{"compound": "hydroxylated bixbyite In2O3(111) surface with 3.4 bridging OH groups per nm²", "system": "Mo atom (in F5Mo; bonded to 5 F, and to O of the surface) of reacted MoF6 (split into F5MoO (with O from the slab, on In) and F (on In)), surface concentration Γ = 0.56 nm⁻²", "method": "r2SCAN on r2SCAN+rVV10 geometries", "remark": "other products may be lower; less sure, as electrons probably drifted into a level that the hole pulls down", "Bader charge on Mo in the core-hole state, including the charge of the hole [e]": 2.67, "ΔN_Bader of the adsorbate (core-hole state minus ground state, overestimates charge transfer)": 1.04}
{"compound": "Al2O3 (amorphous, 7.2 surface OH per nm²)", "system": "Mo atom (bonded to 4 N) of intact adsorbed Mo(NtBu)2(NMe2)2, surface concentration Γ = 0.45 nm⁻²", "method": "r2SCAN on r2SCAN+rVV10 geometries", "remark": "one small patch, and a learned potential made the glass; the surface is metastable, as it has a lower form; at best metastable, as a reacted form is lower; a bond of the surface opens", "Bader charge on Mo in the ground state [e]": 2.18, "Bader charge on Mo in the core-hole state, including the charge of the hole [e]": 1.83, "ΔN_Bader of the adsorbate (core-hole state minus ground state, overestimates charge transfer)": 0.10}
{"compound": "hydroxylated anatase TiO2(001) slab with 4.7 terminally bound OH per nm² of surface", "system": "Mo atom (bonded to 2 O and 2 Cl, and to O of the surface) of intact adsorbed MoO2Cl2, surface concentration Γ = 0.78 nm⁻²", "method": "r2SCAN on r2SCAN+rVV10 geometries", "remark": "the real surface's full reconstruction is left out; less sure, as electrons probably drifted into a level that the hole pulls down", "Bader charge on Mo in the core-hole state, including the charge of the hole [e]": 2.24, "ΔN_Bader of the adsorbate (core-hole state minus ground state, overestimates charge transfer)": 0.43}
{"compound": "clean C54-TiSi2(001)", "system": "Mo atom (bonded to O and 4 Cl, and to 2 Si and Ti of the surface) of intact adsorbed MoOCl4, surface concentration Γ = 0.64 nm⁻²", "method": "r2SCAN on r2SCAN+rVV10 geometries", "remark": "the thin slab distorts; the surface is metastable, as it has a lower form; partly dissociated, with a bond stretched by over 18%; at best metastable, as a reacted form is lower", "Bader charge on Mo in the ground state [e]": 1.33, "Bader charge on Mo in the core-hole state, including the charge of the hole [e]": 0.89, "spin magnetic moment localised on the molybdenum site in the ground state (GS) [μB]": 0.91, "on-site spin magnetic moment μs of Mo (XPS final state, with core hole) [μB]": 0.09, "ΔN_Bader of the adsorbate (core-hole state minus ground state, overestimates charge transfer)": 1.23}
{"compound": "V2N (divanadium nitride)", "space_group": "P-31m, no. 162", "system": "Mo(V) defect", "method": "DFT (r2SCAN)", "QTAIM atomic charge q(Mo) [e]": 0.36, "atomic magnetic moment of molybdenum [μB]": 0, "trace of the relaxation volume tensor [Å³]": 3.0, "shortest Mo-N interatomic distance [Å]": 2.03}
{"compound": "Mo(110) (clean surface)", "system": "surface Mo atom (bonded to 10 Mo, and to C of the adsorbate; 0.1 Å above the adsorbate-free surface's top heavy atom) beside intact adsorbed HCHO, surface concentration Γ = 0.89 nm⁻²", "method": "r2SCAN on r2SCAN+rVV10 geometries", "Bader charge on Mo in the ground state [e]": 0.15, "Bader charge on Mo in the core-hole state, including the charge of the hole [e]": -0.29}
{"compound": "unpassivated silicon (100) in the p(2×2) tilted-dimer structure", "system": "Mo atom (bonded to 5 Cl) of intact adsorbed MoCl5, surface concentration Γ = 0.85 nm⁻²", "method": "r2SCAN on r2SCAN+rVV10 geometries", "remark": "may be in another magnetic state; at best metastable, as a reacted form is lower; less sure, as electrons probably drifted into a level that the hole pulls down", "Bader charge on Mo in the core-hole state, including the charge of the hole [e]": 1.17, "on-site spin magnetic moment μs of Mo (XPS final state, with core hole) [μB]": 0.19, "ΔN_Bader of the adsorbate (core-hole state minus ground state, overestimates charge transfer)": 0.99}
{"compound": "bare β-Si3N4 (0001) surface", "system": "Mo atom (in C5MoO5; bonded to 5 C, and to N and Si of the surface) of reacted Mo(CO)6 (split into C5MoO5 (on N and Si) and CO (on N and Si)), surface concentration Γ = 0.67 nm⁻²", "method": "r2SCAN on r2SCAN+rVV10 geometries", "remark": "the surface is metastable, as it has a lower form; other products may be lower", "Bader charge on Mo in the ground state [e]": 1.31, "Bader charge on Mo in the core-hole state, including the charge of the hole [e]": 0.92, "ΔN_Bader of the adsorbate (core-hole state minus ground state, overestimates charge transfer)": 0.58}
{"compound": "2H-MoS2", "space_group": "P63/mmc", "system": "C on S's site next to Se on S's site, 2H polytype, at the measured lattice, charge 0", "method": "DFT (r2SCAN)", "3-atom average of the Mo net atomic charge (Bader) at 1.9 Å from the defect center [e]": 1.28, "6-atom average of the S net atomic charge (Bader) at 3.4 Å from the defect center [e]": -0.65, "3-atom average of the Mo net atomic charge (Bader) at 3.7 Å from the defect center [e]": 1.26, "5-atom average of the S net atomic charge (Bader) at 3.7 Å from the defect center [e]": -0.63}
{"compound": "Ti(0001) (clean surface)", "system": "Mo atom (in C4MoO4; bonded to 4 C, and to 2 Ti of the surface) of reacted Mo(CO)6 (split into C4MoO4 (on Ti), C (on Ti), O (on Ti) and CO (on Ti)), surface concentration Γ = 0.84 nm⁻²", "method": "r2SCAN on r2SCAN+rVV10 geometries", "remark": "other products may be lower", "Bader charge on Mo in the ground state [e]": 1.03, "Bader charge on Mo in the core-hole state, including the charge of the hole [e]": 0.66, "ΔN_Bader of the adsorbate (core-hole state minus ground state, overestimates charge transfer)": 1.01}
{"compound": "an extra Mo atom in amorphous Ge2As3Se5", "system": "charge 0, mean over cells", "method": "DFT (r2SCAN)", "remark": "a learned potential made the glass; charge or spin leaves the guest in some cells; a saddle is unconfirmed", "Bader charge of Mo at the transition state of migration [e]": 0.98, "saddle-point net spin moment for migration [μB]": 1, "closest-atom distance from Mo in the transition-state configuration for migration [Å]": 2.46, "transition-state strain energy of the glass matrix for migration [eV]": 4.17}
{"compound": "W2N (ditungsten nitride)", "space_group": "I41/amd, no. 141", "system": "migration of the molybdenum interstitial", "method": "DFT (r2SCAN)", "net atomic charge of Mo from Bader analysis, lowest-energy state [e]": -0.03, "Mo magnetic moment in the lowest-energy configuration [μB]": 0, "ground-state relaxation volume [Å³]": 23.6, "minimum Mo-W distance in the ground state [Å]": 2.34, "minimum Mo-N distance in the ground state [Å]": 2.49}
{"compound": "VN (vanadium(III) nitride)", "space_group": "P-6m2, no. 187", "system": "Mo(V) defect", "method": "DFT (r2SCAN)", "QTAIM atomic charge q(Mo) [e]": 1.47, "atomic magnetic moment of molybdenum [μB]": 0, "trace of the relaxation volume tensor [Å³]": 3.2, "shortest Mo-N interatomic distance [Å]": 2.08, "shortest Mo-V interatomic distance [Å]": 2.66}
{"compound": "TaN (tantalum(III) nitride)", "space_group": "P-62m, no. 189", "system": "Mo(Ta) defect, energetically preferred site among the inequivalent ones", "method": "DFT (r2SCAN)", "QTAIM atomic charge q(Mo) [e]": 0.77, "atomic magnetic moment of molybdenum [μB]": 0, "trace of the relaxation volume tensor [Å³]": -1.1, "shortest Mo-N interatomic distance [Å]": 2.02}
{"compound": "an extra Mo atom in amorphous SiO2 of ordinary density, built by bond switching", "system": "charge 0, mean over cells", "method": "DFT (r2SCAN)", "remark": "the glass is a bond-switching model", "Bader charge of Mo at the transition state of migration [e]": 0.82, "saddle-point net spin moment for migration [μB]": 4, "closest-atom distance from Mo in the transition-state configuration for migration [Å]": 2.15, "transition-state strain energy of the glass matrix for migration [eV]": 5.48}
{"compound": "Mo(110)/a-SiO2/Mo(110) (+1.8 O/nm²)", "system": "Mo atom (bonded to 1 F at 2.14 Å and 9 Mo at 2.64 to 3.15 Å; bonded to the added F; in the electrode's outer plane) at interstitial F (1.7 Å into the amorphous SiO2 from the electrode's outer plane) in a stack", "method": "DFT (r2SCAN)", "remark": "one small model of the interface; the stack has a lower, rebuilt form", "Bader charge on Mo in the ground state [e]": 0.27}
{"compound": "interstitially incorporated Mo in amorphous ZnSnO3", "system": "q = +5, mean over supercells", "method": "DFT (r2SCAN)", "remark": "a learned potential made the glass; charge or spin leaves the guest in some cells; a saddle is unconfirmed", "Bader charge of Mo at the transition state of migration [e]": 2.74, "saddle-point net spin moment for migration [μB]": 1, "closest-atom distance from Mo in the transition-state configuration for migration [Å]": 1.75, "transition-state strain energy of the glass matrix for migration [eV]": 17.54}